Computed values

At the r2SCAN+rVV10 level, KMgCrSe3 (space group P21/m) shows a site-projected magnetic moment of Cr of 2.97 μB.

According to r2SCAN+rVV10, Yb2S3 (space group Ia-3) has a site-projected magnetic moment of S of 0.07 μB.

According to r2SCAN+U, Zn2NiTeO6 (space group C2/c) has a site-projected magnetic moment of Ni of 1.67 μB.

According to r2SCAN meta-GGA, La3YMg (space group C2/m) has a site-projected magnetic moment of Y of 0.23 μB.

At the r2SCAN+U+rVV10 level, Cs2AgNiCl6 (space group I4/mmm) shows a site-projected magnetic moment of Ag of -0.28 μB and a site-projected magnetic moment of Ni of 1.56 μB.

According to r2SCAN meta-GGA, HfNi15 (space group P4/mmm) has a site-projected magnetic moment of Hf of -0.06 μB.

According to r2SCAN meta-GGA, FeRhPt2 (space group P4/mmm) has a site-projected magnetic moment of Fe of 3.33 μB, a site-projected magnetic moment of Rh of 1.01 μB and a site-projected magnetic moment of Pt of 0.45 μB.

According to r2SCAN+U, Ra4YbMn3O12 (space group R-3m) has a site-projected magnetic moment of Yb of -1.04 μB.